DFT results

- LaNi3Ir2 (space group #191): DFT (r2SCAN) volume 15.4 Å³ per atom
- Y2RuCu3Ga4 (space group #115): DFT (r2SCAN) volume 16.9 Å³ per atom
- HfTaFe4 (space group #216): DFT (r2SCAN) volume 13.9 Å³ per atom
- TlSr2NdCu2O7 (space group #25): DFT (r2SCAN) volume 13.7 Å³ per atom
- Fr3KH4 (space group Cmmm): r²SCAN+rVV10 volume 30.4 Å³ per atom
- Mn12O5F19 (space group #1): r²SCAN+U volume 12.1 Å³ per atom
- TiSbS2 (space group #15): DFT (r2SCAN) volume 21.1 Å³ per atom
- Ba8SrAu5 (space group C2/m): DFT (r2SCAN) volume 47.1 Å³ per atom
- Ti3ZnN (space group #63): DFT (r2SCAN) volume 13.5 Å³ per atom
- Tl3TbEr2Se6 (space group #12): r²SCAN+rVV10 volume 28.1 Å³ per atom
- CaCo2(PO4)2 (space group #15): r²SCAN+U volume 12.1 Å³ per atom
- CsCe2CuTeSe3 (space group #63): r²SCAN+rVV10 volume 30.8 Å³ per atom